SnTe [P63/mmc] was studied in r²SCAN+rVV10, where its E_f equals -0.26 eV per atom. Experimentally, SnTe (Fm-3m) has a formation enthalpy of -61.9 kJ/mol (298.15 K).
Within DFT (r2SCAN), YMg5Zn14O(OH)20F19 [P1, #1] is found to have a modulus of rigidity (G) of 46 GPa and a Young modulus of 119 GPa.